{"formula": "Si2N2O(010) surface", "sg": "Cmc2_1, no. 36", "case": "11.1 Å film", "xc": "SevenNet-l3i5 (machine-learned potential)", "γ_surf [J/m2]": 2.08}